Computed values

1. Ba3Ta4O12 [Im-3m]: r2SCAN meta-GGA unscreened plasma energy of free electrons 3.70 eV, lowest plasmon 1.88 eV, width of clear window above plasmon 2.70 eV, mean interband ε2 from 800 to 2500 nm 1.4
2. Ca-Cu-Ga compound CaCu4Ga [Cmmm]: r2SCAN meta-GGA unscreened plasma energy of free electrons 6.97 eV, least unscreened plasma energy over polarisations 5.50 eV, lowest plasmon 12.48 eV, plasmonic quality −ε1/ε2 at 633 nm 1.7, sunlight absorbed by an opaque piece 24 %, daylight through a 10 nm film 45 %
3. Ca-Zn-Ga compound Ca3Zn9Ga2 [Immm]: r2SCAN meta-GGA unscreened plasma energy of free electrons 5.00 eV, least unscreened plasma energy over polarisations 4.41 eV, lowest plasmon 12.06 eV, plasmonic quality −ε1/ε2 at 633 nm 0.55, sunlight absorbed by an opaque piece 28 %, daylight through a 10 nm film 19 %
4. Mg-Pt compound Mg6Pt [Cmcm]: r2SCAN meta-GGA unscreened plasma energy of free electrons 5.44 eV, least unscreened plasma energy over polarisations 4.59 eV, lowest plasmon 11.35 eV, plasmonic quality −ε1/ε2 at 633 nm 1.5, sunlight absorbed by an opaque piece 20 %, daylight through a 10 nm film 26 %
5. ZrTi5Fe6 [Cmmm]: r2SCAN meta-GGA unscreened plasma energy of free electrons 3.51 eV, least unscreened plasma energy over polarisations 3.22 eV, lowest plasmon 10.19 eV, sunlight absorbed by an opaque piece 44 %, daylight through a 10 nm film 11 %, width of hyperbolic range 0.00 eV
6. PtRh5Se8 (platinum rhodium selenide) [F-43m]: r2SCAN meta-GGA unscreened plasma energy of free electrons 2.39 eV, lowest plasmon 5.37 eV, sunlight absorbed by an opaque piece 50 %, daylight through a 10 nm film 26 %, mean interband ε2 from 800 to 2500 nm 19
7. Ta2RhB2 (tantalum rhodium boride) [P4/mbm]: r2SCAN meta-GGA unscreened plasma energy of free electrons 3.43 eV, least unscreened plasma energy over polarisations 3.17 eV, sunlight absorbed by an opaque piece 47 %, daylight through a 10 nm film 21 %, width of hyperbolic range 0.00 eV, mean interband ε2 from 800 to 2500 nm 32
8. Ca3Y3MgSe8 (calcium yttrium magnesium selenide) [R-3m]: r2SCAN+rVV10 unscreened plasma energy of free electrons 2.52 eV, least unscreened plasma energy over polarisations 2.43 eV, lowest plasmon 1.02 eV, interband onset 3.17 eV, width of clear window above plasmon 2.15 eV, sunlight absorbed by an opaque piece 78 %
9. Nb2RuIr [P4/mmm]: r2SCAN meta-GGA unscreened plasma energy of free electrons 7.42 eV, lowest plasmon 12.81 eV, sunlight absorbed by an opaque piece 35 %, daylight through a 10 nm film 11 %, width of hyperbolic range 0.00 eV, mean interband ε2 from 800 to 2500 nm 15
10. Ni-Pt-Zn compound Ni2Pt2Zn3 [C2/m]: r2SCAN meta-GGA unscreened plasma energy of free electrons 5.16 eV, least unscreened plasma energy over polarisations 4.76 eV, lowest plasmon 15.03 eV, plasmonic quality −ε1/ε2 at 633 nm 0.42, sunlight absorbed by an opaque piece 35 %, daylight through a 10 nm film 26 %
11. TaNiP (tantalum nickel phosphide) [Pnma]: r2SCAN meta-GGA unscreened plasma energy of free electrons 2.41 eV, least unscreened plasma energy over polarisations 2.30 eV, lowest plasmon 22.95 eV, sunlight absorbed by an opaque piece 46 %, daylight through a 10 nm film 25 %, width of hyperbolic range 0.00 eV
12. Pd2AuTe4 (palladium gold telluride) [C2/m]: r2SCAN+rVV10 unscreened plasma energy of free electrons 4.52 eV, least unscreened plasma energy over polarisations 4.10 eV, lowest plasmon 16.64 eV, plasmonic quality −ε1/ε2 at 633 nm 0.86, sunlight absorbed by an opaque piece 31 %, daylight through a 10 nm film 30 %
13. Nb-Au-Al compound Nb12AuAl3 [Pmmm]: r2SCAN meta-GGA unscreened plasma energy of free electrons 2.94 eV, least unscreened plasma energy over polarisations 2.66 eV, lowest plasmon 18.78 eV, plasmonic quality −ε1/ε2 at 633 nm 0.26, sunlight absorbed by an opaque piece 35 %, daylight through a 10 nm film 18 %
14. Y-Pd-Zn-Al compound Y2PdZn3Al4 [P-4m2]: r2SCAN meta-GGA unscreened plasma energy of free electrons 5.09 eV, lowest plasmon 13.94 eV, plasmonic quality −ε1/ε2 at 633 nm 0.01, sunlight absorbed by an opaque piece 40 %, daylight through a 10 nm film 24 %, width of hyperbolic range 0.00 eV
15. EuRu2Ge2 [I4/mmm]: r2SCAN meta-GGA unscreened plasma energy of free electrons 3.10 eV, least unscreened plasma energy over polarisations 3.04 eV, sunlight absorbed by an opaque piece 51 %, daylight through a 10 nm film 31 %, mean interband ε2 from 800 to 2500 nm 26
16. Y-Cu-Ga compound YCuGa2 [Cmcm]: r2SCAN meta-GGA unscreened plasma energy of free electrons 5.54 eV, least unscreened plasma energy over polarisations 5.03 eV, lowest plasmon 13.96 eV, plasmonic quality −ε1/ε2 at 633 nm 0.17, sunlight absorbed by an opaque piece 40 %, daylight through a 10 nm film 35 %